{"compound": "ordered Cs2Se0.5S2.5", "space_group": "No. 8", "method": "TM", "effective mass of electrons [m₀]": 0.63}
{"compound": "Cs2AgPBr6", "space_group": "No. 225", "method": "DFT-LDA", "effective mass of electrons [m₀]": 0.23}
{"compound": "Cd3Mg3S2Se4", "space_group": "No. 156", "method": "vdW-DF3-opt1", "effective mass of electrons [m₀]": 0.15}
{"compound": "Sr2LaTaO6", "space_group": "No. 148", "method": "GGA-PBEsol", "effective mass of electrons [m₀]": 0.68}
{"compound": "BaCa2O3", "space_group": "No. 71", "method": "WC", "effective mass of electrons [m₀]": 0.56}
{"compound": "ordered YClI1.5Br0.5", "space_group": "No. 1", "method": "r2SCAN+D3(BJ)", "remark": "doubtful", "effective mass of electrons [m₀]": 1.39}
{"compound": "AgCdHgGaTe4", "space_group": "I-4", "method": "mTASK", "effective mass of electrons [m₀]": 0.08}
{"compound": "Ca6SnO8", "space_group": "No. 225", "method": "GGA-PBEsol", "effective mass of electrons [m₀]": 0.41}
{"compound": "In2Ga3P3As2", "space_group": "R3m", "method": "HSE06 hybrid DFT", "effective mass of electrons [m₀]": 0.08}
{"compound": "ordered Sc0.25In0.25Al0.5N", "space_group": "No. 12", "method": "r2SCAN meta-GGA", "effective mass of electrons [m₀]": 0.61}
{"compound": "LiNbIrIn", "space_group": "No. 216", "method": "TASK", "effective mass of electrons [m₀]": 0.31}
{"compound": "ordered YAl0.5In0.5I4", "space_group": "No. 2", "method": "LMBJ", "remark": "doubtful", "effective mass of electrons [m₀]": 1.13}
{"compound": "CdMn2SnO6", "space_group": "No. 146", "method": "r2SCAN meta-GGA", "effective mass of electrons [m₀]": 1.07}
{"compound": "Mg4Zn2S4TeSe", "space_group": "No. 8", "method": "HSE12", "effective mass of electrons [m₀]": 0.22}
{"compound": "KZnSO4F", "space_group": "C2/c", "method": "r2SCAN meta-GGA", "effective mass of electrons [m₀]": 0.53}
{"compound": "BiSbIn2O6", "space_group": "Pmn21", "method": "HSE06 hybrid DFT", "effective mass of electrons [m₀]": 0.65}